Calculated properties

In2SbAsS6 (Pmn21, no. 31)
functional: PET-OMAD-S (machine-learned potential)
bulk modulus K: 25 GPa

B2Al3N3P2 (R3m, no. 160)
functional: PBEsol
bulk modulus K: 155 GPa

Sc2InY2N5 (scandium indium yttrium nitride) (C2/m, no. 12)
functional: PET-OMAD-S (machine-learned potential)
bulk modulus K: 171 GPa

CsScTe2 (cesium scandium telluride) (R-3m, no. 166)
functional: PBEsol
bulk modulus K: 32 GPa

Y4AsTe3 (Cmmm, no. 65)
functional: PBEsol
bulk modulus K: 69 GPa

YAgSe2 (yttrium silver selenide) (P-3m1, no. 164)
functional: LDA
bulk modulus K: 77 GPa

BaSrSn (F-43m)
functional: LDA
bulk modulus K: 26 GPa

MgRh2CuB (magnesium rhodium copper boride) (P4/mmm, no. 123)
functional: SevenNet-l3i5 (machine-learned potential)
bulk modulus K: 163 GPa

LaYMn2Fe2P4 (C222)
functional: MACE-MPA-0 (machine-learned potential)
bulk modulus K: 129 GPa

In2Al5Sb7 (indium aluminum antimonide) (R3m, no. 160)
functional: MACE-MPA-0 (machine-learned potential)
bulk modulus K: 47 GPa

SrRhGeSi2 (I4mm, no. 107)
functional: PET-OMat-S (machine-learned potential)
bulk modulus K: 87 GPa

Ta2PtTi3 (R-3m)
functional: EAM (force field)
bulk modulus K: 152 GPa

La4Pt2Si5Ge (Fmm2, no. 42)
functional: PBEsol
bulk modulus K: 100 GPa

Ba2Sr2Ti2Se7S (P1, no. 1)
functional: PBEsol
bulk modulus K: 32 GPa

Tl2PbBr2I2 (C2/m)
functional: PBEsol
bulk modulus K: 17 GPa

Ru-Ni-Cu compound RuNiCu (P3m1, no. 156)
functional: PBEsol
bulk modulus K: 235 GPa

TiWS2Te2 (P-6m2, no. 187)
functional: rVV10
bulk modulus K: 46 GPa

Ti3TaN (Pm-3m)
functional: MACE-MPA-0 (machine-learned potential)
bulk modulus K: 169 GPa

Co-Pt-Cu compound CoPt2Cu (P4/mmm, no. 123)
functional: SevenNet-0 (machine-learned potential)
bulk modulus K: 176 GPa

Ba2Cu2HfS5 (C2/m)
functional: MACE-MPA-0 (machine-learned potential)
bulk modulus K: 55 GPa

Ag2B2S3Se (C2, no. 5)
functional: PET-OMat-S (machine-learned potential)
bulk modulus K: 84 GPa

V-Cu compound VCu2 (P6/mmm, no. 191)
functional: SevenNet-0 (machine-learned potential)
bulk modulus K: 170 GPa

SrCaAu2Sn2 (P-3m1)
functional: PBEsol
bulk modulus K: 58 GPa

RbCN (Pmmn, no. 59)
functional: LDA
bulk modulus K: 20 GPa

TaGaOCl4 (C2)
functional: rVV10
bulk modulus K: 26 GPa

Y2SbSe (R-3m, no. 166)
functional: r2SCAN
bulk modulus K: 71 GPa

Hf2GaB6 (hafnium gallium boride) (P6/mmm, no. 191)
functional: MACE-MPA-0 (machine-learned potential)
bulk modulus K: 212 GPa

Ti3CN2 (Cm)
functional: PBEsol
bulk modulus K: 258 GPa

CdMg3O4 (Cmmm)
functional: PBEsol
bulk modulus K: 154 GPa

LiAgAl2Se4 (lithium silver aluminum selenide) (I-4, no. 82)
functional: PET-MAD-S 1.6 (machine-learned potential)
bulk modulus K: 46 GPa

CsNa2BN2 (I4/mmm, no. 139)
functional: PET-MAD-S 1.6 (machine-learned potential)
bulk modulus K: 43 GPa

W-Rh-Al compound WRh3Al4 (Pmmm, no. 47)
functional: PBEsol
bulk modulus K: 207 GPa